Simulation summary

CsSrBr3 (space group R3c), (11-20) surface, 4.2 Å film by DFT-PBEsol -> mean distance to the nearest neighbour 3.031 Å, distance between the film's outermost nuclei 2.716 Å, shortest distance between two atoms 2.878 Å
ordered TaW₀.₇₅Mo₀.₂₅ (space group Pmmm), lead substituting for tantalum (next to 4 Mo and 4 W), 1-in-16 replacement by SevenNet-0 (machine-learned potential) -> substitution energy 2.67 eV
Ca₂YAg (space group P4mm) by r²SCAN+SOC -> density of states within about 0.2 eV of the Fermi level 0.976 states/eV per atom, mean Fermi velocity 2.895 10⁵ m/s
GeGaSbSe (space group P3m1), isolated sheet, 2 layers thick by r²SCAN+D3(BJ) -> hole mass (harmonic mean over directions) 0.153 m_e
Ta₉Pd₂₅Si₂ (space group Immm), pair arrangement: intermediate by MS-B86bl (remark: doubtful: it includes the strain energy of another functional's geometry) -> interaction energy of the pair (negative for attraction) 0.213 eV
L12 VPt₃, titanium substituting for vanadium, 1-in-8 replacement by DFT (r2SCAN) -> density of states within about 0.4 eV of the Fermi level 0.805 states/eV per atom, spin polarisation near the Fermi level 61.31 %, net spin moment of the cell 9.449 μB, largest spin moment on one atom 1.724 μB
Y4Sb3S (space group Cmmm), neutral Sb vacancy (site 1 of 2), 32-atom cell by DFT (r2SCAN) -> mean outward shift of the defect site's first shell of neighbours 0.099 Å, largest shift of a host atom 0.130 Å
W8Cr (space group I4/mmm) by DFT-PBEsol -> volume 15.2 Å³/atom
Ti3MoGa2 (space group P4/mmm), (110) surface, 4.5 Å film by hybrid DFT (HSE06) -> calculated band gap 0.00 eV
Sr₂SiO₄ (space group Fddd) by vdW-DF-cx (remark: doubtful: it includes the strain energy of another functional's geometry) -> energy of formation -3.20 eV/atom; vs measured: Sr2SiO4 (phase not stated): formation enthalpy = -2304.5 kJ/mol (298 K)
BaZnIn₆ (space group P4/mmm), neutral indium vacancy (next to 3 In and 2 Zn), 32 atoms per supercell, pure elements as reference by SevenNet-0 (machine-learned potential) -> defect formation energy 0.55 eV
Sc₂PdSi₂(100) surface (space group P4/mbm), 6.3 Å slab by DFT (r2SCAN) -> work function 3.73 eV
ordered MoS₀.₅Se₀.₅Te, isolated sheet by DFT (r2SCAN) (remark: doubtful) -> electron affinity 4.02 eV
α-TcCl₃, iron substituting for technetium, 1-in-6 replacement by r²SCAN+D3(BJ) -> net spin moment of the cell 1 μB
Zr₂Co₂Au (space group P4/mbm) by DFT-PBEsol (remark: without LO-TO splitting) -> top optical phonon 234 cm-1
AgZnTe₂ (space group I-42d) by DFT-PBEsol -> density of states within about 0.2 eV of the Fermi level 0.625 states/eV per atom
Mg₈SbAs₃N₂ (space group Amm2) by hybrid DFT (HSE06) -> calculated band gap 0.00 eV
MgLa₂Co₂(010) surface (space group Immm), 11.4 Å slab by DFT (r2SCAN) -> work function 3.33 eV
rock-salt YS(001) surface (space group Fm-3m), 8.2 Å slab by DFT (r2SCAN) (remark: doubtful) -> work function 2.17 eV
SrNi₂ZnF₈ (space group Cmmm) by hybrid DFT (HSE06) -> net moment 0.33 μB/atom
Ni3GeTe2 (space group P63/mmc) by r²SCAN+rVV10 -> energy of formation -0.26 eV/atom
ordered Sc₀.₂₅Ga₀.₂₅Al₀.₅N (space group Cmmm), germanium substituting for gallium, 1-in-4 replacement by DFT-PBEsol (remark: doubtful) -> net spin moment of the cell 0.144 μB, largest spin moment on one atom 0.049 μB
LuF₃ (space group Pm-3m), calcium substituting for lutetium, 1-in-8 replacement by DD-RSH-CAM (remark: doubtful: the run may have ended in a false, metastable or unconverged electronic or spin state) -> calculated widest gap near the Fermi level 10.65 eV, calculated gap between filled and empty levels 0.000 eV, net spin moment of the cell 1 μB, largest spin moment on one atom 0.263 μB
RuAgF₆ (space group R-3) by DFT-PBEsol -> largest spin moment on one atom 1.988 μB